Calculations on AgBaLaS3 (space group Pnma) with r2SCAN+rVV10 shifted to the HSE06 gap yield a calculated onset energy in excess of the band gap Eg of 0.20 eV, a direct absorption onset at α = 10 μm⁻¹ of 3.42 eV, an α_dir(589 nm) of 0.00 per μm and a maximum theoretical PV efficiency for a 0.5-micrometer-thick absorber (direct absorption only) of 9.7 %.

With r2SCAN+rVV10 shifted to the HSE06 gap, we obtain for C5H5BrCuN3O2 (space group P2_1/c) a calculated onset energy in excess of the band gap Eg of 0.12 eV, a direct absorption onset at α = 10 μm⁻¹ of 3.49 eV, an α_dir(589 nm) of 3.3 per μm and a maximum theoretical PV efficiency for a 0.5-micrometer-thick absorber (direct absorption only) of 22.9 %.

Calculations on NaZnAsSe3 (space group P21/m) with r2SCAN+rVV10 shifted to the HSE06 gap yield a calculated onset energy in excess of the band gap Eg of 0.28 eV, a direct absorption onset at α = 10 μm⁻¹ of 2.30 eV, an α_dir(589 nm) of 2.3 per μm and a maximum theoretical PV efficiency for a 0.5-micrometer-thick absorber (direct absorption only) of 18.6 %.

Calculations on AsBiCrO6 (space group C2) with r2SCAN+U shifted to the HSE06 gap yield a calculated onset energy in excess of the band gap Eg of 0.22 eV, a direct absorption onset at α = 10 μm⁻¹ of 2.15 eV, an α_dir(589 nm) of 3.2 per μm and a maximum theoretical PV efficiency for a 0.5-micrometer-thick absorber (direct absorption only) of 21.1 %.

With r2SCAN+rVV10 shifted to the HSE06 gap, we obtain for Pd2S3 (space group Cmcm) a calculated onset energy in excess of the band gap Eg of 0.47 eV, a direct absorption onset at α = 10 μm⁻¹ of 2.08 eV, an α_dir(589 nm) of 11 per μm and a maximum theoretical PV efficiency for a 0.5-micrometer-thick absorber (direct absorption only) of 20.7 %.

With r2SCAN shifted to the HSE06 gap, we obtain for O13Pb4RhSb3 (space group R3m) a calculated onset energy in excess of the band gap Eg of 1.36 eV, a direct absorption onset at α = 10 μm⁻¹ of 3.80 eV, an α_dir(589 nm) of 0.42 per μm and a maximum theoretical PV efficiency for a 0.5-micrometer-thick absorber (direct absorption only) of 12.4 %.

With r2SCAN shifted to the HSE06 gap, we obtain for Np3O12PtTl2 (space group R-3m) a calculated onset energy in excess of the band gap Eg of 0.38 eV, a direct absorption onset at α = 10 μm⁻¹ of 3.56 eV, an α_dir(589 nm) of 0.00 per μm and a maximum theoretical PV efficiency for a 0.5-micrometer-thick absorber (direct absorption only) of 4.8 %.

Calculations on Cs4CdP2 (space group R-3m) with r2SCAN+rVV10 shifted to the HSE06 gap yield a calculated onset energy in excess of the band gap Eg of 0.78 eV, a direct absorption onset at α = 10 μm⁻¹ of 2.47 eV, an α_dir(589 nm) of 0.17 per μm and a maximum theoretical PV efficiency for a 0.5-micrometer-thick absorber (direct absorption only) of 11.5 %.

With r2SCAN shifted to the HSE06 gap, we obtain for Sr2CePuN4 (space group P2/m) a calculated onset energy in excess of the band gap Eg of 0.05 eV, a direct absorption onset at α = 10 μm⁻¹ of 1.78 eV, an α_dir(589 nm) of 22 per μm and a maximum theoretical PV efficiency for a 0.5-micrometer-thick absorber (direct absorption only) of 31.6 %.

Calculations on Br4Cl2ReTl2 (space group C2/m) with r2SCAN+rVV10 shifted to the HSE06 gap yield a calculated onset energy in excess of the band gap Eg of 0.47 eV, a direct absorption onset at α = 10 μm⁻¹ of 3.01 eV, an α_dir(589 nm) of 0.00 per μm and a maximum theoretical PV efficiency for a 0.5-micrometer-thick absorber (direct absorption only) of 4.8 %.

With r2SCAN shifted to the HSE06 gap, we obtain for AlNaP3Sr2 (space group C2/m) a calculated onset energy in excess of the band gap Eg of 1.05 eV, a direct absorption onset at α = 10 μm⁻¹ of 2.95 eV, an α_dir(589 nm) of 1.4 per μm and a maximum theoretical PV efficiency for a 0.5-micrometer-thick absorber (direct absorption only) of 13.3 %.

Calculations on Ag3SbBr2Cl6 (space group C2/m) with r2SCAN+rVV10 shifted to the HSE06 gap yield a calculated onset energy in excess of the band gap Eg of 0.06 eV, a direct absorption onset at α = 10 μm⁻¹ of 1.28 eV, an α_dir(589 nm) of 1.3 per μm and a maximum theoretical PV efficiency for a 0.5-micrometer-thick absorber (direct absorption only) of 30.3 %.

Calculations on Br8HgRbV2 (space group C2/m) with r2SCAN+U+rVV10 shifted to the HSE06 gap yield a calculated onset energy in excess of the band gap Eg of 0.38 eV, a direct absorption onset at α = 10 μm⁻¹ of 1.53 eV, an α_dir(589 nm) of 1.0 per μm and a maximum theoretical PV efficiency for a 0.5-micrometer-thick absorber (direct absorption only) of 12.9 %.

With r2SCAN+rVV10 shifted to the HSE06 gap, we obtain for NbS2 (space group Cmcm) a calculated onset energy in excess of the band gap Eg of 0.16 eV, a direct absorption onset at α = 10 μm⁻¹ of 0.73 eV, an α_dir(589 nm) of 14 per μm and a maximum theoretical PV efficiency for a 0.5-micrometer-thick absorber (direct absorption only) of 13.0 %.

Calculations on O7Si2Tl6 (space group P-3) with r2SCAN shifted to the HSE06 gap yield a calculated onset energy in excess of the band gap Eg of 0.84 eV, a direct absorption onset at α = 10 μm⁻¹ of 3.67 eV, an α_dir(589 nm) of 0.00 per μm and a maximum theoretical PV efficiency for a 0.5-micrometer-thick absorber (direct absorption only) of 9.2 %.

With r2SCAN shifted to the HSE06 gap, we obtain for O4PbRa2 (space group I4/mmm) a calculated onset energy in excess of the band gap Eg of 0.65 eV, a direct absorption onset at α = 10 μm⁻¹ of 3.20 eV, an α_dir(589 nm) of 0.00 per μm and a maximum theoretical PV efficiency for a 0.5-micrometer-thick absorber (direct absorption only) of 4.8 %.

With r2SCAN shifted to the HSE06 gap, we obtain for GaNa6P3 (space group P-1) a calculated onset energy in excess of the band gap Eg of 0.06 eV, a direct absorption onset at α = 10 μm⁻¹ of 2.55 eV, an α_dir(589 nm) of 3.8 per μm and a maximum theoretical PV efficiency for a 0.5-micrometer-thick absorber (direct absorption only) of 24.7 %.

Calculations on C10H12N6O (space group C2/c) with r2SCAN+rVV10 shifted to the HSE06 gap yield a calculated onset energy in excess of the band gap Eg of 0.54 eV, a direct absorption onset at α = 10 μm⁻¹ of 3.15 eV, an α_dir(589 nm) of 0.00 per μm and a maximum theoretical PV efficiency for a 0.5-micrometer-thick absorber (direct absorption only) of 2.4 %.

With r2SCAN shifted to the HSE06 gap, we obtain for GaS2Sc (space group P6_3/mmc) a calculated onset energy in excess of the band gap Eg of 1.64 eV, a direct absorption onset at α = 10 μm⁻¹ of 2.98 eV, an α_dir(589 nm) of 0.045 per μm and a maximum theoretical PV efficiency for a 0.5-micrometer-thick absorber (direct absorption only) of 3.4 %.

With r2SCAN+rVV10 shifted to the HSE06 gap, we obtain for C24H20I2N4O10 (space group P-1) a calculated onset energy in excess of the band gap Eg of 0.02 eV, a direct absorption onset at α = 10 μm⁻¹ of 3.43 eV, an α_dir(589 nm) of 0.00 per μm and a maximum theoretical PV efficiency for a 0.5-micrometer-thick absorber (direct absorption only) of 14.9 %.

Calculations on F8K2NpTl (space group I-4m2) with r2SCAN shifted to the HSE06 gap yield a calculated onset energy in excess of the band gap Eg of 0.05 eV, a direct absorption onset at α = 10 μm⁻¹ of 2.49 eV, an α_dir(589 nm) of 7.1 per μm and a maximum theoretical PV efficiency for a 0.5-micrometer-thick absorber (direct absorption only) of 21.2 %.

With r2SCAN+U shifted to the HSE06 gap, we obtain for F4FeSn (space group C2/c) a calculated onset energy in excess of the band gap Eg of 0.04 eV, a direct absorption onset at α = 10 μm⁻¹ of 3.64 eV, an α_dir(589 nm) of 0.00 per μm and a maximum theoretical PV efficiency for a 0.5-micrometer-thick absorber (direct absorption only) of 10.2 %.

With r2SCAN+rVV10 shifted to the HSE06 gap, we obtain for Bi2Pb2S5 (space group P-3m1) a calculated onset energy in excess of the band gap Eg of 0.30 eV, a direct absorption onset at α = 10 μm⁻¹ of 1.84 eV, an α_dir(589 nm) of 8.3 per μm and a maximum theoretical PV efficiency for a 0.5-micrometer-thick absorber (direct absorption only) of 26.6 %.

With r2SCAN+rVV10 shifted to the HSE06 gap, we obtain for BiInS (space group Pnma) a calculated onset energy in excess of the band gap Eg of 0.32 eV, a direct absorption onset at α = 10 μm⁻¹ of 1.75 eV, an α_dir(589 nm) of 16 per μm and a maximum theoretical PV efficiency for a 0.5-micrometer-thick absorber (direct absorption only) of 23.1 %.

With r2SCAN+U shifted to the HSE06 gap, we obtain for CaMo3O(PO4)3 (space group P21/m) a calculated onset energy in excess of the band gap Eg of 1.62 eV, a direct absorption onset at α = 10 μm⁻¹ of 6.03 eV, an α_dir(589 nm) of 0.00 per μm and a maximum theoretical PV efficiency for a 0.5-micrometer-thick absorber (direct absorption only) of 1.2 %.

With r2SCAN shifted to the HSE06 gap with spin–orbit coupling, we obtain for BaBiS3 (space group P2_12_12_1) a calculated onset energy in excess of the band gap Eg of 0.52 eV, a direct absorption onset at α = 10 μm⁻¹ of 2.02 eV, an α_dir(589 nm) of 15 per μm and a maximum theoretical PV efficiency for a 0.5-micrometer-thick absorber (direct absorption only) of 17.9 %.

With r2SCAN shifted to the HSE06 gap, we obtain for In2O3 (space group P6_3/mmc) a calculated onset energy in excess of the band gap Eg of 0.50 eV, a direct absorption onset at α = 10 μm⁻¹ of 3.48 eV, an α_dir(589 nm) of 0.00 per μm and a maximum theoretical PV efficiency for a 0.5-micrometer-thick absorber (direct absorption only) of 7.0 %.

With r2SCAN shifted to the HSE06 gap, we obtain for Li7Nb8O24 (space group P1) a calculated onset energy in excess of the band gap Eg of 0.09 eV, a direct absorption onset at α = 10 μm⁻¹ of 5.30 eV, an α_dir(589 nm) of 0.00 per μm and a maximum theoretical PV efficiency for a 0.5-micrometer-thick absorber (direct absorption only) of 16.8 %.

Calculations on KLaSeTe (space group R3m) with r2SCAN+rVV10 shifted to the HSE06 gap yield a calculated onset energy in excess of the band gap Eg of 0.55 eV, a direct absorption onset at α = 10 μm⁻¹ of 3.08 eV, an α_dir(589 nm) of 0.00 per μm and a maximum theoretical PV efficiency for a 0.5-micrometer-thick absorber (direct absorption only) of 4.3 %.

With r2SCAN shifted to the HSE06 gap with spin–orbit coupling, we obtain for Ba2Bi3Ca2 (space group C2/m) a calculated onset energy in excess of the band gap Eg of 0.12 eV, a direct absorption onset at α = 10 μm⁻¹ of 1.47 eV, an α_dir(589 nm) of 26 per μm and a maximum theoretical PV efficiency for a 0.5-micrometer-thick absorber (direct absorption only) of 18.7 %.

With r2SCAN+rVV10 shifted to the HSE06 gap, we obtain for Ba2AgUS5 (space group Cmc21) a calculated onset energy in excess of the band gap Eg of 0.11 eV, a direct absorption onset at α = 10 μm⁻¹ of 2.80 eV, an α_dir(589 nm) of 3.1 per μm and a maximum theoretical PV efficiency for a 0.5-micrometer-thick absorber (direct absorption only) of 25.8 %.

With r2SCAN shifted to the HSE06 gap, we obtain for Li5SbSe4 (space group Immm) a calculated onset energy in excess of the band gap Eg of 0.40 eV, a direct absorption onset at α = 10 μm⁻¹ of 2.74 eV, an α_dir(589 nm) of 5.3 per μm and a maximum theoretical PV efficiency for a 0.5-micrometer-thick absorber (direct absorption only) of 18.1 %.